First-principles data

β-TcCl3 was studied in r2SCAN+SOC, where its mean density of states in a window of roughly ±0.4 eV centred on E_F equals 0.625 states/eV per atom.
Within DFT-LDA, Zr5Pb3Se (No. 193) is found to have a mean density of states in a window of roughly ±0.4 eV centred on E_F of 0.547 states/eV per atom.
Zn substituting for Mg in MgSc2CSn (P2/m) (1 in 6) was studied in DFT-LDA, where its mean density of states in a window of roughly ±0.4 eV centred on E_F equals 0.226 states/eV per atom.
Within DFT (PBEsol), Hf5CuPb3 (No. 193) is found to have a mean density of states in a window of roughly ±0.4 eV centred on E_F of 0.715 states/eV per atom.
Within HSE12s, Y4Ag3Zn (No. 123) is found to have a mean density of states in a window of roughly ±0.4 eV centred on E_F of 0.622 states/eV per atom.
Within r2SCAN+rVV10, a substitutional Ni impurity at the Cu site (Ni_Cu) in BaCu2Si (No. 166) (1 of 16 replaced) is found to have a mean density of states in a window of roughly ±0.4 eV centred on E_F of 0.421 states/eV per atom.
ordered RuGe0.125Si0.875 (No. 123) was studied in optB88-vdW, where its mean density of states in a window of roughly ±0.4 eV centred on E_F equals 0.176 states/eV per atom.
A neutral Mo vacancy defect (Va_Mo) (site 1 of 2) in Mo3VSe8 (No. 187) (simulation box of 36 atoms) was studied in r2SCAN meta-GGA, where its mean density of states in a window of roughly ±0.4 eV centred on E_F equals 0.320 states/eV per atom, its spin polarisation near the Fermi level equals -1.01 % and its maximum local spin moment equals 1.101 μB.
Neutral O in an interstitial position (O_i) in TaW4N5 (No. 8) (simulation box of 30 atoms) was studied in MS0, where its mean density of states in a window of roughly ±0.4 eV centred on E_F equals 0.367 states/eV per atom.
A substitutional Co impurity at the Cr site (Co_Cr) (4-fold site) in CuCr5Se8 (No. 119) (1 of 10 replaced) was studied in DFT-LDA, where its mean density of states in a window of roughly ±0.4 eV centred on E_F equals 0.485 states/eV per atom, its spin polarisation near the Fermi level equals 31.45 %, its net spin magnetic moment per cell equals 26.18 μB and its maximum local spin moment equals 3.699 μB.
Within HSE06 hybrid DFT, Cl substituting for O in GdSnO (P4/nmm) (1 in 8) is found to have a mean density of states in a window of roughly ±0.4 eV centred on E_F of 0.192 states/eV per atom, a spin polarisation near the Fermi level of 5.26 % and a maximum local spin moment of 6.940 μB.
A substitutional S impurity at the Br site (S_Br) in vacancy-ordered double perovskite K2RuBr6 (1 of 24 replaced) was studied in r2SCAN meta-GGA (remark: doubtful: the cells may be in different spin or electronic states, so their differences needn't come from the stated change), where its mean density of states in a window of roughly ±0.4 eV centred on E_F equals 0.302 states/eV per atom.
Within DFT (PBEsol), a neutral Mo vacancy in MoPd3 (I4/mmm) (36-atom cell) is found to have a mean density of states in a window of roughly ±0.4 eV centred on E_F of 0.777 states/eV per atom.
Within v2-sregTM, a neutral Ni interstitial in Ni4Ag3In3 (P-3m1) (30-atom cell) is found to have a mean density of states in a window of roughly ±0.4 eV centred on E_F of 0.570 states/eV per atom.
Within r2SCAN meta-GGA, ordered Zr0.75Ti0.25N (No. 139) is found to have a mean density of states in a window of roughly ±0.4 eV centred on E_F of 0.398 states/eV per atom.
A substitutional B impurity at the O site (B_O) (site 1 of 3) in gamma-Ti3O5 (1 of 20 replaced) was studied in r2SCAN meta-GGA, where its mean density of states in a window of roughly ±0.4 eV centred on E_F equals 0.505 states/eV per atom.